Calculated properties

Crystal	System	Theory	Remark	Result
interstitial Ir in amorphous Zr2Al2O7	charge: +1, configurational average over supercells	r²SCAN	a learned potential made the glass	QTAIM charge of Ir at the start of migration 0.48 e; N↑ − N↓ in the initial state of migration 0.0 μB; nearest-neighbor distance of Ir in the initial state of migration 2.04 Å; host strain energy at the start of the migration path 2.37 eV
an extra Ir atom in amorphous GeSe2	charge +1, mean over cells' lowest sites	r²SCAN	a learned potential made the glass; the guest binds to a flaw of the glass in some cells	net atomic charge of Ir from Bader analysis -0.08 e; total spin moment of the cell 0.0 μB
clean Ir(111)	surface Ir atom (bonded to 9 Ir, and to Sn of the adsorbate; level with the adsorbate-free surface's top heavy atom) beside intact adsorbed SnCl4, areal coverage of 0.98 per square nanometer	r2SCAN on r2SCAN+rVV10 geometries	partly dissociated, with a bond stretched by over 18%; at best metastable, as a reacted form is lower	ground-state Bader charge of Ir -0.30 e; Ir Bader charge (core-hole state, incl. hole charge) -0.43 e